First-principles data

crystal & space group & theory & result \\
\hline
BaGe3O4 & P-62c & r2SCAN meta-GGA & high-frequency dielectric constant ε∞ (r2SCAN) 4.76 \\
Ag2HgGeTe4 & I-4 & HSE06+D3 & volume per atom 31 Å³ per atom \\
Ca3MgO4 & Cmmm & DD-r²SCANH & computed band gap Eg 7.1 eV \\
Ag2AlBS4 & I-4 & r2SCAN meta-GGA & density 4.25 g/cm³; formation energy with respect to competing phases 28 meV per atom; cohesive energy per atom 4.03 eV per atom \\